At the HSE06 level, Bi1 Hf1 Ni1 in No. 216 (under biaxial strain of +1.5% in the (110) plane) shows an average DOS within approximately ±0.2 eV of the Fermi level of 0.444 states/eV per atom, an avg. Fermi velocity v$_{F}$ of 6.365 10⁵ m/s, a strain energy E$_{s}$ of 4.191 meV atom⁻¹ and a direction-averaged in-plane stress σ$_{ip}$ (positive for tension) of 2.364 GPa.